Calculated properties

[HISS] W substituting for Ga near the a-HfO2/a-InGaZnO4 interface, a-InGaZnO4 side of interface 1, d = 2.8 Å (remark: one site in one model; a metastable level in HSE06; the glass itself may hold the carrier; a lower state of another sort isn't counted): transition level above valence band of amorphous InGaZnO4 (+3/+2) = 3.47 eV
[rev-vdW-DF2] Ni/Si-terminated NiSi(010) with one Ni atom 0.1 Å below the surface replaced by Ga, indexed with b < a < c, Ga off-site after relaxation: height of Ga above the clean surface's top atoms = 0.68 Å, displacement of Ga from the lattice site = 1.01 Å, distance from Ga to the nearest Ni = 2.40 Å, distance from Ga to the nearest Si = 2.68 Å, Bader charge of Ga = 0.29 e, largest displacement of a host atom = 1.11 Å
[DD-r²SCAN] wurtzite ZnO (P6_3mc), complex of oxygen-site fluorine and zinc-site silver, most favourable atomic arrangement for each defect charge (remark: not checked against measurements): lowest principal value of the elastic dipole (positive if it expands the crystal) (charge 0) = 10.1 eV, middle principal value of the elastic dipole (positive if it expands the crystal) (charge 0) = 10.3 eV, highest principal value of the elastic dipole (positive if it expands the crystal) (charge 0) = 10.5 eV
[DFT-r2SCAN] amorphous oxide with a metal composition of In:Ga:Zn = 1:4:1, O atom (bonded to 2 Ga and 1 Zn at 1.82 to 2.08 Å), pristine, quenched model 8 (remark: such values missed their lab check; a learned potential made the glass; the sign means little, as η is near 1): quadrupole coupling C_Q of ¹⁷O = 3.81 MHz, field-gradient asymmetry η = 1
[r²SCAN+rVV10] uncovered (0001) face of cobalt, W atom (in F5W; bonded to 5 F, and to Co of the surface) of the adsorbed product of the step WF6 → WF5* + F*, 1.19 nm⁻² coverage (remark: the product may have lower forms): shortest bond length W-F = 1.85 Å, longest bond length W-F = 2.01 Å, bond length W-Co (to the surface) = 2.24 Å, height above the adsorbate-free surface's top heavy atom = 2.1 Å
[DFT-PBEsol] 4H-SiC(0001), with one OH on each top Si atom, band of the Si-O stretch of O bonded to Hf and Si (mixed with the Si-O stretch of OH bonded to Si; one mode per cell) at the reacting site after the step O-H* + HfCl4 → O-HfCl3* + HCl, 1.0 nm² cell (remark: not checked against measurements; an idealized termination; the product may have lower forms; rough, from few k-points): infrared intensity (per cell, summed over both in-plane directions) = 200 km/mol
[DFT-r2SCAN] hexagonal Ru (P6_3/mmc), brittle cleavage along a (0001) sheet of As solutes occupying Ru lattice sites, 3.95 As atoms/nm² (1 per 4 primitive surface cells), charge-neutral supercell, cleaved between atomic layers 2.13 Å apart (remark: not checked against measurements; r2SCAN probably overstates the clean faces' magnetism): change in the rigid work of separation per As atom (from the pure crystal's) = -2.13 eV, peak traction (in rigid separation) = 31.8 GPa, relative change in the peak traction (from the pure crystal's) = -19.8 %
[r²SCAN+rVV10 on rescaled PBEsol geometries] cubic TiN (Fm-3m), close-packed step with a square microfacet (A-step) on the Ti termination of the (111) surface, vicinal (113), terrace width = 4.3 Å, step height = 1 layer, unreconstructed, minimum-energy edge termination (PBEsol, midpoint μ), CN_min = 3 (N), N excess vs bulk + terraces = 1.3 atoms/period (remark: this method missed its lab check; the unreconstructed terrace may be unstable against steps): step formation energy per period (chemical potentials midway between the pure elements' limits) = -1031 meV, step formation energy per length (chemical potentials midway between the pure elements' limits) = -344.4 meV/Å, step formation energy per period (Ti-rich, at pure Ti's chemical potential) = 1696 meV, step formation energy per period (N-rich, at pure N's chemical potential) = -3759 meV
[DFT-r2SCAN] amorphous ternary oxide containing indium and gallium in a mole ratio of 2 to 1, O atom (bonded to 1 In and 2 Ga at 1.88 to 2.12 Å), pristine, quenched model 7 (remark: such values missed their lab check; a learned potential made the glass): quadrupole coupling C_Q of ¹⁷O = 3.79 MHz, field-gradient asymmetry η = 0.87
[r²SCAN with HSE06 band edges] zinc-blende ZnSe (F-43m), zinc-site platinum (remark: a charge may not be stable): lowest stable charge = -2 e
[HISS] an In vacancy near the interface of HfO2 on In-terminated InAs(001), 6.7 Å into the InAs from interface 2, the lower cation-terminated (001) face of InAs against HfO2, at a site bonded to 4 As (remark: one site in one model; one charge is only metastable; the same calculation in HSE06 missed its lab check): transition level above valence band of InAs (-2/-3) = 0.80 eV
[DFT-r2SCAN] cubic Mo (Im-3m), brittle cleavage along a (100) sheet of Y solutes occupying Mo lattice sites, 2.52 Y atoms/nm² (1 per 4 primitive surface cells), charge-neutral supercell, cleaved between atomic layers 1.58 Å apart (remark: r2SCAN probably overstates the clean faces' magnetism): traction (at a rigid opening of 0.25 Å) = 26.1 GPa, traction (at a rigid opening of 0.45 Å) = 34.1 GPa, traction (at a rigid opening of 0.65 Å) = 35.8 GPa, traction (at a rigid opening of 0.9 Å) = 33.2 GPa, traction (at a rigid opening of 1.4 Å) = 23.3 GPa, traction (at a rigid opening of 2.2 Å) = 11.4 GPa
[PW6B95-D3(BJ)//ωB97X-D3(BJ)] reactant complex of the gas-phase ligand exchange ScCp2Cl + AlCl3 → ScCpCl2 + AlCpCl2, calculated as a singlet (remark: not checked against measurements): enthalpy at 298 K relative to the separated reactants = -182.6 kJ/mol
[r²SCAN-D4/SMD//B3LYP-D4] oxidative attack of aqueous H2O2, together with HF, on the Ge–Si bond of the SiGe model cluster GeH2(OH)-SiH3, 3 additional explicit water molecules, 1 M preassociated etchant, stepwise oxidation (remark: this method missed its lab check; ωB97M-V's barriers for Ge and SiGe are far above those from measured etch rates): Gibbs energy barrier at 25 °C (largest rise from the reactants or any minimum reached first) = 71.4 kJ/mol, log10 of the Eyring rate per bond in s⁻¹ (25 °C, 1 mol/L of preassociated etchant) = 0.3
[DFT-HSE06] Cl on O's site in amorphous InGaZnO4 (cooled at 270 K/ps), mean over sites, Fermi level at the conduction band minimum, against ½Cl2 and ½O2 (remark: a learned potential made the glass; not checked against measurements): formation energy (charge +1) = 1.83 eV
[DFT-r2SCAN] cubic TaC (Fm-3m), beryllium diffusing by the vacancy mechanism, on the Ta sublattice, in a pair with one Ta vacancy (remark: not checked against measurements; the lowest pair isn't fully relaxed): solute-vacancy binding energy (positive if they attract) = -0.10 eV
[DFT-HSE06] Cl in place of O in a stack of (010) monoclinic HfO2 between (110) Mo electrodes, distance to the outermost electrode plane 9.9 Å, interface 1, in HfO2 (monoclinic), coordination 3 Hf, sheet density 9.4×10¹³ cm⁻² (remark: one site in one model): charge state at the electrode's Fermi level = 1 e, number of Bader electrons that the electrode gains from the defect = 0.22, length of the Cl atom's shortest bond, to Hf = 2.400 Å, Bader charge of the Cl atom = -0.69 e
[DFT-PBEsol] W (Im-3m), ordered Sc-for-W substitution (1 per 16 W sites), neutral W15Sc supercell, space group Pm-3m, uniaxial tension along [100], transverse stresses relaxed (remark: not checked against measurements; earlier instabilities weren't tested; too small to tell from the k-mesh's error): change in the ideal tensile strength from the pure host's = -1.0 %
[rev-vdW-DF2] solid In(C4H10NO)(tBu)2 (C4H10NO has SMILES CNCCC[O-]), molecular crystal, space group Pbcn, 8 formula units per primitive cell, hypothetical packing copied from the Ga analogue: density = 1.382 g/cm³, shortest lattice constant = 9.859 Å, middle lattice constant = 15.986 Å, longest lattice constant = 19.351 Å
[DFT-r2SCAN] amorphous oxide with a metal composition of In:Ga:Zn = 4:1:1, O atom (bonded to 2 In and 1 Ga; 3.35 Å from the defect) at an O vacancy holding one H (charge +1; as H on metal; the missing O was bonded to 3 In; nearest metals In at 2.1 Å, In at 2.2 Å, In at 2.2 Å, In at 3.0 Å and In at 3.5 Å) (remark: such values missed their lab check; a learned potential made the glass): quadrupole coupling C_Q of ¹⁷O = 5.83 MHz, field-gradient asymmetry η = 0.43
[DFT-r2SCAN] calcium- and zirconium-codoped wurtzite GaN, with 8.33% and 8.33% of cation sites occupied, respectively, ε = +2% (biaxial), (0001) film, Ga40Ca4Zr4N48 SQS supercell, collective wurtzite-to-wurtzite inversion via the layered-hexagonal geometry (remark: not checked against measurements): switching barrier = 346.7 meV per formula unit, energy of the reversed state relative to the start, with the dopants left in place = 10.5 meV per formula unit, spontaneous polarization (half the charge switched along c) = 114.3 μC/cm²
[DFT-r2SCAN] amorphous In-Ga-Zn oxide (In:Ga:Zn = 2:1:3), O atom (bonded to 2 In and 2 Zn at 2.01 to 2.24 Å), defect-free, quenched sample 3 (remark: such values missed their lab check; a learned potential made the glass): quadrupole coupling C_Q of ¹⁷O = 3.20 MHz, field-gradient asymmetry η = 0.33
[a mean-field microkinetic model on optB88-vdW//rev-vdW-DF2 (worse than guessing on published processes)] thermal ALD of Mo5Si3 on Si-terminated Mo5Si3(110) from Mo(C6H6)2, then SiH4, doses: 10 Pa for 2 s then 100 Pa for 10 s, with 5 s purges (remark: this model missed its lab check; the model has no sink for the precursor's carbon, so any that stays limits growth; no growth of Mo5Si3, with solid SiC favoured; that may be false, as this functional puts deposition too far uphill): net Mo growth per cycle (400 °C) = 0.00 atoms/nm², net Si growth per cycle (400 °C) = 0.00 atoms/nm²
[r²SCAN-D4//ωB97X-D3(BJ)] protonolysis reaction WO(NH2)F3(g) + NH3(g) → WO(NH2)2F2(g) + HF(g) (remark: the same calculation in ωB97M-V missed its lab check on transition metals' reaction enthalpies): reaction enthalpy at 298 K = 51.6 kJ/mol